DFT results

We ran DD-r²SCANH with spin-orbit coupling on AsBaKO4 in No. 62 and found that its excess of the smallest direct bandgap over the fundamental bandgap at the DD-r2SCANH level is 0.00 eV.
When the sodium copper indium telluride NaCuIn2Te4 in No. 82 is calculated with DD-r²SCANH with spin-orbit coupling, the excess of the smallest direct bandgap over the fundamental bandgap at the DD-r2SCANH level is 0.00 eV.
We ran DD-r²SCANH with spin-orbit coupling on Cd2SeS in P3m1 and found that its excess of the smallest direct bandgap over the fundamental bandgap at the DD-r2SCANH level is 0.00 eV.
When ordered Mg0.5Hg0.5Se in No. 122 is calculated with DD-r²SCANH with spin-orbit coupling, the excess of the smallest direct bandgap over the fundamental bandgap at the DD-r2SCANH level is 0.00 eV.
When Ho2Ti2O7 in Fd-3m is calculated with DD-r²SCANH (remark: 4f levels left out), the excess of the smallest direct bandgap over the fundamental bandgap at the DD-r2SCANH level is 0.00 eV.
We ran DD-r²SCANH with spin-orbit coupling on ZnAs in Pbca and found that its excess of the smallest direct bandgap over the fundamental bandgap at the DD-r2SCANH level is 0.44 eV.
When the calcium zirconium oxide Ca2ZrO4 in No. 61 is calculated with DD-r²SCANH with spin-orbit coupling, the excess of the smallest direct bandgap over the fundamental bandgap at the DD-r2SCANH level is 0.11 eV.
When alpha-gallium telluride is calculated with DD-r²SCANH with spin-orbit coupling, the excess of the smallest direct bandgap over the fundamental bandgap at the DD-r2SCANH level is 0.02 eV.
When ordered CuBSe0.5S1.5 in No. 5 is calculated with DD-r²SCANH with spin-orbit coupling, the excess of the smallest direct bandgap over the fundamental bandgap at the DD-r2SCANH level is 0.00 eV.
When the silver beryllium tin selenide Ag2BeSnSe4 in No. 82 is calculated with DD-r²SCANH with spin-orbit coupling, the excess of the smallest direct bandgap over the fundamental bandgap at the DD-r2SCANH level is 0.00 eV.
We ran DD-r²SCANH with spin-orbit coupling on the yttrium indium oxide Y3InO6 in No. 1 and found that its excess of the smallest direct bandgap over the fundamental bandgap at the DD-r2SCANH level is 0.25 eV.
We ran DD-r²SCANH with spin-orbit coupling on low-temperature lithium arsenate and found that its excess of the smallest direct bandgap over the fundamental bandgap at the DD-r2SCANH level is 0.11 eV.
When tricalcium aluminate in No. 148 is calculated with DD-r²SCANH, the excess of the smallest direct bandgap over the fundamental bandgap at the DD-r2SCANH level is 0.07 eV.
When TbTaO4 in C2/c is calculated with DD-r²SCANH (remark: 4f levels left out), the excess of the smallest direct bandgap over the fundamental bandgap at the DD-r2SCANH level is 0.18 eV.
When the strontium aluminum arsenide Sr3Al2As4 in No. 15 is calculated with DD-r²SCANH with spin-orbit coupling, the excess of the smallest direct bandgap over the fundamental bandgap at the DD-r2SCANH level is 0.00 eV.
We ran DD-r²SCANH with spin-orbit coupling on ordered Sc0.5In0.5N in No. 33 and found that its excess of the smallest direct bandgap over the fundamental bandgap at the DD-r2SCANH level is 0.28 eV.
When the silver aluminum telluride AgAl5Te8 in No. 111 is calculated with DD-r²SCANH with spin-orbit coupling, the excess of the smallest direct bandgap over the fundamental bandgap at the DD-r2SCANH level is 0.05 eV.
We ran DD-r²SCANH with spin-orbit coupling on SbBr3 in Pnma and found that its excess of the smallest direct bandgap over the fundamental bandgap at the DD-r2SCANH level is 0.11 eV.
When SiC6P2H18Cl4 in No. 14 is calculated with DD-r²SCANH, the excess of the smallest direct bandgap over the fundamental bandgap at the DD-r2SCANH level is 0.00 eV.
When Sr2MgGe2O7 in P-421m is calculated with DD-r²SCANH with spin-orbit coupling, the excess of the smallest direct bandgap over the fundamental bandgap at the DD-r2SCANH level is 0.07 eV.
We ran DD-r²SCANH with spin-orbit coupling on Cu2Ga2Te3Se in C2 and found that its excess of the smallest direct bandgap over the fundamental bandgap at the DD-r2SCANH level is 0.00 eV.
We ran DD-r²SCANH on AlB3CaO7 in No. 67 and found that its excess of the smallest direct bandgap over the fundamental bandgap at the DD-r2SCANH level is 0.00 eV.
We ran DD-r²SCANH with spin-orbit coupling on AlGeSe3 in No. 162 and found that its excess of the smallest direct bandgap over the fundamental bandgap at the DD-r2SCANH level is 0.25 eV.
When wurtz-stannite Cu2MgS4Si is calculated with DD-r²SCANH with spin-orbit coupling, the excess of the smallest direct bandgap over the fundamental bandgap at the DD-r2SCANH level is 0.00 eV.
When CaCN2 in R-3m is calculated with DD-r²SCANH, the excess of the smallest direct bandgap over the fundamental bandgap at the DD-r2SCANH level is 0.79 eV.
When the silver bismuth oxide Ag4Bi2O5 in No. 52 is calculated with DD-r²SCANH with spin-orbit coupling, the excess of the smallest direct bandgap over the fundamental bandgap at the DD-r2SCANH level is 0.03 eV.
When As4S8Si in No. 216 is calculated with DD-r²SCANH with spin-orbit coupling, the excess of the smallest direct bandgap over the fundamental bandgap at the DD-r2SCANH level is 0.76 eV.
We ran DD-r²SCANH with spin-orbit coupling on Cd5TeSe4 in I-4m2 and found that its excess of the smallest direct bandgap over the fundamental bandgap at the DD-r2SCANH level is 0.00 eV.
We ran DD-r²SCANH with spin-orbit coupling on MgIn2Se4 in R-3m and found that its excess of the smallest direct bandgap over the fundamental bandgap at the DD-r2SCANH level is 0.00 eV.
We ran DD-r²SCANH on the aluminum titanium oxide Al4TiO8 in No. 12 and found that its excess of the smallest direct bandgap over the fundamental bandgap at the DD-r2SCANH level is 0.02 eV.
When Cs2LiCl3 in Cmcm is calculated with DD-r²SCANH with spin-orbit coupling, the excess of the smallest direct bandgap over the fundamental bandgap at the DD-r2SCANH level is 0.00 eV.
When Rb2Cu2ZrS4 in P42/mcm is calculated with DD-r²SCANH with spin-orbit coupling, the excess of the smallest direct bandgap over the fundamental bandgap at the DD-r2SCANH level is 0.21 eV.